Crystal	Symmetry	Functional	Result
La2ZrIr3Ge4	P-4m2, #115	r²SCAN	free-carrier plasma frequency 3.98 eV; RMS Fermi velocity 4.60 ×10⁵ m/s; ρ0λ product 15.1 ×10⁻¹⁶ Ω m²; ωp,min 2.70 eV; maximum plasma energy ħω_p 4.49 eV; figure of merit ρλ along the optimal transport axis 12.5 ×10⁻¹⁶ Ω m²
CsMoO2(PO4)	Fddd, #70	r²SCAN	density of states effective mass for electrons 12 m0; conduction-band effective DOS at room temperature 1e+21 cm^-3; energy distance from the lowest conduction band to the next 0.00 eV; hole eff. mass 18 m0; valence-band density-of-states effective mass 10 m0; effective density of states at the valence band edge at room temperature 8.5e+20 cm^-3
Y2Cu3AuAl4	P-4m2, #115	r²SCAN	E_form -0.53 eV/atom
Cs2CuSb	Cmcm	r2SCAN+rVV10	volume per atom 39.0 Å³/atom
ZrNi8Zn3	P3m1, #156	r²SCAN	Zr 4d PDOS at EF (states/eV/Zr atom) 0.62; Ni 3d PDOS at EF (states/eV/Ni atom) 1.03; Zn 3d PDOS at EF (states/eV/Zn atom) 0.010
Ga2Hf5N3	R-3m, #166	r²SCAN	real part of the dielectric function at 633 nm 4.5; ε″(633 nm) 26
PtB	P-3m1, #164	r²SCAN	R at λ = 450 nm 49 %; R at λ = 550 nm 54 %; R at λ = 633 nm 53 %; R at λ = 650 nm 53 %
ordered ZrAsTe0.5Se0.5	Imm2, #44	r²SCAN	density of states at the Fermi level with spin-orbit coupling 0.06 per eV per atom
Sr4CuGa3	Pmm2, #25	r²SCAN	CIE L* 74; a* value 5; color parameter b* 1; chroma C* 5
IrAgZn4	C2/m, #12	r²SCAN	volume per atom 14.4 Å³/atom
BiZr2Se6	C2/m, #12	r2SCAN+rVV10	Zr-site Vzz 1.19 ×10²¹ V/m²; asymmetry parameter η of the Zr EFG tensor 0.77; magnitude of CQ(Zr) 5.07 MHz; highest nuclear quadrupole resonance frequency of zirconium 1.39 MHz; Bi-site Vzz 15.7 ×10²¹ V/m²; asymmetry parameter η of the Bi EFG tensor 0.64
CrF5	C2/c, #15	r2SCAN+U+rVV10	effective mass of electrons 13.00 m0
C8H12CdN10O2	Cc, #9	r2SCAN+rVV10	elastic constant C44 12.7 GPa; elastic constant C55 3.5 GPa; elastic constant C66 9.8 GPa; elastic constant C15 0.5 GPa; elastic constant C25 3.6 GPa; elastic constant C35 3.1 GPa
Ag6TaVS8	P-4m2, #115	r2SCAN+rVV10	hole eff. mass (ab plane) 0.85 m0; c-axis hole mass mh,c 0.76 m0
Nb2Pt9Al	P4/mmm	r²SCAN	unscreened Drude plasma energy 2.51 eV; minimum principal-axis bare plasma energy ħω_p,min 1.94 eV; solar absorptance of an opaque sample 41 %; T_lum (film thickness 10 nm) 12 %; hyperbolic spectral bandwidth Δ(ħω) 0.00 eV; mean interband ε″ (800–2500 nm) 35
CuSnAsSe3	P2_1/m, #11	r²SCAN	theoretical slope of Eg versus the natural logarithm of volume -0.48 eV; theoretical direct band gap deformation potential ∂Eg,dir/∂ln V -1.03 eV
ordered Sr0.25Ca0.75Ag	P4/mmm, #123	r²SCAN	(ρλ)_max (worst transport axis) 11.7 ×10⁻¹⁶ Ω m²
Li2Pt	P6/mmm	r²SCAN	E_form -0.56 eV/atom
AgIn2PSe2	I-4m2, #119	r2SCAN + spin-orbit coupling	Eg (r2SCAN+SOC) 0.32 eV
BaPd4B	P6/mmm, #191	r²SCAN	volume per atom 17.3 Å³/atom
BaLa2Te3	Immm	r2SCAN+rVV10	theoretical bandgap energy 0.00 eV
BaCa2ZnS4	Cmcm, #63	r²SCAN	volume per atom 24.2 Å³/atom
LiNbTe3O12	P2	r²SCAN	b-axis hole effective mass 2.2 m0; mh* at 4° from [10−1] 3.1 m0; mh* at 8° from [101] 5.7 m0
Y5Sn2Bi2	Cmce, #64	r2SCAN+rVV10	density of states at the Fermi level with spin-orbit coupling 0.60 per eV per atom